4H-SiC (P63mc), C on Si's site next to interstitial C, 4H polytype, charge -1, spin 1/2, on the quasi-cubic site of Si, about Cs symmetry, nucleus: C with 1 C at 1.51 Å and 3 Si at 1.83 to 1.94 Å, 1.51 Å from the atom with the most spin | PBEsol on HSE06 geometries | ¹³C Fermi contact term a -16.0 MHz | anisotropic ¹³C HFC A_aniso (A∥ = A_iso + 2A_aniso) 2.86 MHz | integrated spin magnetization in the atom's Voronoi volume 0.036 electrons
diamond (carbon), complex formed by S at a substitutional site and interstitial C, charge +1, spin 1/2, about C1 symmetry, nucleus: C with 3 C at 1.33 to 1.44 Å, part of the defect and with the most spin | r²SCAN on HSE06 geometries (remark: in a test radical the isotropic part was over 25% off the all-electron value) | ¹³C Fermi contact term a 139 MHz | anisotropic ¹³C HFC A_aniso (A∥ = A_iso + 2A_aniso) 81.4 MHz